## tetragonal Hf2WRu5B2 (space group P4/mbm)
r²SCAN results
absorption of a small sphere in water (400 to 700 nm): 6.9 μm²/μm³
absorption of a small sphere in water (700 to 1350 nm): 1.4 μm²/μm³